- H at an interstitial site in amorphous In-Sn-Zn oxide (In:Sn:Zn = 3:1:2 at. ratio), 145-atom model no. 2: HSE (remark: a learned potential made the glass; the activation energy is too high, to judge by measurements on In-Ga-Zn oxides) long-range migration barrier from the lowest-energy site, charge state +1 1.04 eV
- interstitial H in amorphous In-Zn oxide (In:Zn = 2:1), 168-atom sample no. 4: HSE06 (relaxed in HSE06) (remark: a learned potential made the glass; the activation energy is too high, to judge by measurements) long-range migration barrier from the lowest-energy site, charge state +1 1.21 eV
- interstitial H in amorphous In-Ga-Sn-Zn oxide (In:Ga:Sn:Zn = 2:1:1:2), 145-atom sample no. 1: r²SCAN (remark: a learned potential made the glass; the activation energy is too high, to judge by measurements on In-Ga-Zn oxides) long-range migration barrier from the lowest-energy site, charge state +1 1.39 eV